DFT results

When Mg2Zn3O5 in R-3m, rhombohedral (under 6 GPa) is calculated with DFT (r2SCAN), the theoretical band-gap energy is 2.45 eV. In the lab, Zn0.6Mg0.4O (alloy, wurtzite, P63mc) shows an optical gap of 4.35 eV (film, 298 K, approximate, excitonic absorption edge, barrier layers, optical transmittance). When Hg2SO4 in P2/c (-2% biaxial strain in the (001) plane) is calculated with r²SCAN+rVV10, the theoretical band-gap energy is 2.39 eV.